Calculations on β-Si3N4 in P63/m (started as P63/m) with PBE+D2 (remark: doubtful: it includes the strain energy of another functional's geometry) yield a ΔE relative to P31c of -7.38 meV/atom.